DFT results

- low quartz (silicon(IV) oxide), N-Zr pair (NO–ZrSi), charge +2, C1 symmetry, local vibrational mode: the only one, mainly a stretch of O-N: RPBE at r2SCAN's lattice (remark: its lab check passed, but had no case like this; may lie within the host's longitudinal optical band) harmonic wavenumber 1231 1/cm
- clean p(2×2)-reconstructed Si(100) surface with asymmetric dimers, band of the C-H stretch of CH2 bonded to C and N (mixed with the symmetric C-H stretch of CH3 bonded to N; the lower in wavenumber of 2 such; 2 modes per cell) at the reacting site after the step Hf(NEtMe)4 → Hf(NEtMe)3* + NEtMe*, computational cell 1.2 nm² in area: DFT (PBEsol) (remark: the product may have lower forms) intensity-weighted mean harmonic frequency 2836 1/cm
- β-trisilicon tetranitride in P6₃/m, hexagonal, C-O pair (CSi–ON), charge -2, C1 symmetry, further mode above the host's phonon bands: the only one, largest on an N with 2 Si as neighbours: DFT (r2SCAN) harmonic wavenumber 1266 1/cm
- baddeleyite-type hafnium(IV) oxide, H-O pair (Hᵢ–Oᵢ), charge +1, at a 3-fold site of O, C1 symmetry, local vibrational mode: the 2nd highest of 4, a bend or wag of H across its bond to O: HSE06 at r2SCAN's lattice harmonic wavenumber 946 1/cm